Simulation summary

DFT-PBEsol predicts that ZnAl₂B₆ (zinc aluminum boride) [P6/mmm] (remark: without LO-TO splitting) has a highest Γ-point phonon frequency of 950 1/cm.
DFT-PBEsol predicts that CaAgPtGe₂ (calcium silver platinum germanide) [I-4m2] (remark: without LO-TO splitting) has a highest Γ-point phonon frequency of 243 1/cm.
HSE06+D3 predicts that dinitrogen monoxide [Pnma] (remark: without LO-TO splitting) has a highest Γ-point phonon frequency of 2499 1/cm.
DFT-r2SCAN predicts that intermetallic Ti₂Ag [I4/mmm] (remark: without LO-TO splitting) has a highest Γ-point phonon frequency of 294 1/cm.
DFT-PBEsol gives intermetallic Pd₅Al [C2/m] (using the Pd₅Sn cell parameters) (remark: without LO-TO splitting) a highest Γ-point phonon frequency of 208 1/cm.
DFT-r2SCAN gives Pb3SnO6 [R-3] (at 1.5 GPa) (remark: without LO-TO splitting) a highest Γ-point phonon frequency of 682 1/cm.
DFT-PBEsol predicts that GaIn3As2PSb [Cm] (remark: without LO-TO splitting) has a highest Γ-point phonon frequency of 297 1/cm.
r²SCAN+D3(BJ) gives Mg2Al2Se5 [P-3m1] (remark: without LO-TO splitting) a highest Γ-point phonon frequency of 483 1/cm.
r²SCAN+D3(BJ) gives BaB₂GeO₆ [R-3] (uniaxial strain ε = +0.75% along [0001]) (remark: without LO-TO splitting) a highest Γ-point phonon frequency of 1246 1/cm.
DFT-HSE06 predicts that HfZr3Pt2 [P4mm] (remark: without LO-TO splitting) has a highest Γ-point phonon frequency of 232 1/cm.
DFT-r2SCAN gives WC [Fm-3m] (remark: without LO-TO splitting) a highest Γ-point phonon frequency of 382 1/cm.
DFT-PBEsol predicts that Cu₂HgGeSe₂Te₂ [Fmm2] (-1.6% (010) biaxial strain) (remark: without LO-TO splitting) has a highest Γ-point phonon frequency of 247 1/cm.